Simulation summary

Calculations on GaSnTi4 [P-6m2] (-1.5% isotropic strain within the (11-20) plane) with r2SCAN+SOC yield an average volume per atom of 16.8 Å³ per atom.
With N12, we obtain for AgI2K2ORb [I4mm] an average volume per atom of 35.5 Å³ per atom.
With PET-OMat-S (machine-learned potential), we obtain for CdSnTe4Zn2 [C2/m] (+3% isotropic strain within the (010) plane) a lowest zone-center optical phonon frequency (negative if imaginary) of -55.91 1/cm.
With DFT (PBEsol), we obtain for AgInSe3Zn [Cm] (remark: doubtful: it relaxed to a cell whose proportions differ from the given one's by over 8%) an average volume per atom of 25.6 Å³ per atom.
With GAM, we obtain for HgZn3STe3 [P3m1] (+2.4% biaxial strain in the (10-10) plane, other dimensions held) a strain energy of 7.329 meV/atom and a ⟨σ_∥⟩ (tension positive) of 1.673 GPa.
Calculations on Mg4CdZnS6 [P2/m] with PBEsol+D3(BJ) yield a formation energy per atom of -1.42 eV per atom.
With DFT (PBEsol), we obtain for Br6Cs2GaNa [Fm-3m] (remark: without LO-TO splitting) an ω_max(Γ) of 185 1/cm.
With hybrid DFT (HSE06), we obtain for GaN2Sc [Amm2] a ρ_calc of 5.681 g/cc, an average nearest-neighbor distance of 2.092 Å, a unit cell dimension a of 4.405 Å, a unit cell dimension b of 4.410 Å, a unit cell dimension c of 12.88 Å and a mean Ga-site bond distance (CN = 6) of 2.171 Å.